Calculated properties

compound  space group  case  theory  remark  result  expt.
TaReSe3Te  P3m1  -  PBE+D3(BJ)  -  net magnetic moment μ 0.00 μB per atom  -
CrN  Fm-3m  on the lattice of NbN  r2SCAN  -  spin polarisation in the vicinity of the Fermi level 98.85 %; largest atomic spin magnetic moment 3.033 Bohr magnetons  unstrained CrN (orthorhombic, Pnma): ordered moment 2.4 μB (for Cr)
Li2PNbS6  R3  -  optB88-vdW  doubtful  direction-averaged hole mass m_h (harmonic mean) 1.040 m₀  -
MgZnGe2O6  R3  -2% biaxial strain in the (0001) plane  MACE-MPA-0 (machine-learned potential)  -  mean atomic volume 9.9 Å³/atom  -